formula	symmetry	case	functional	result
Al5BN6	R3	+0.5% biaxial strain in the (0001) plane	PBEsol	strain normal to the (0001) plane -0.319 %
Mo4S6SeTe	Pm	at 4 GPa	PBE+D3(BJ)	longest distance from Mo to its first shell of neighbours 2.683 Å; change in volume -5.838 %
In4S5Se	C2	-	PET-OMAD-S (machine-learned potential)	bulk modulus 74 GPa
WMoO4	-	sheet	PBE	ionization energy 6.51 eV